DFT results

At the r²SCAN level, hexagonal Y₃Mg₃RhIrCu (P-6) (remark: metallic, and in good metals electrons carry most of the heat) shows a bulk/shear modulus ratio of 2.60, a longitudinal wave velocity of 4.45 km/s, a transverse wave speed cT of 2.25 km/s, an average acoustic velocity of 2.52 km/s, a TD of 273 K and a κph,min of 0.66 W/m·K.